Calculated properties

Crystal; Space group; Case; Functional; Result
ordered In0.5Ga0.25Al0.25Sb0.5As0.5; Cm, monoclinic; m/n superlattice, m = 2, n = 2; PBE0; computed Eg 1.2 eV
Co2ZrSi2; I4/mmm, tetragonal; -; GGA-PBEsol; formation enthalpy -0.9 eV atom⁻¹
NbRuCoPt; Pmmm, orthorhombic; -; GGA-PBEsol; DOS near EF (about ±0.4 eV) 0.790 states/eV per atom
hcp Pd; -; -; PBEsol+DMFT; "largest lasting magnetic moment of any d shell in the paramagnetic regime 0.140 Bohr magnetons; largest equal-time local magnetic moment of any d shell 0.735 Bohr magnetons; QP mass enhancement 1.306"